Computed values

Crystal & Space group & System & Method & Volume [Å³ per atom] \\
\hline
ordered In$_{0.8}$Al$_{0.2}$P$_{0.2}$As$_{0.8}$ & Imm2, No. 44 & under uniaxial strain of +2% in the [100] direction & HSE06 & 27 \\